Computed values

| Formula | Symmetry | Functional | Calculated E$_{g}$ [eV] |
|---|---|---|---|
| Hg$_{4}$P$_{2}$BrCl | #82 | DFT (PBEsol) | 0.55 |
| Nb$_{6}$MoCu$_{5}$ | #71 | DFT-LDA | 0.00 |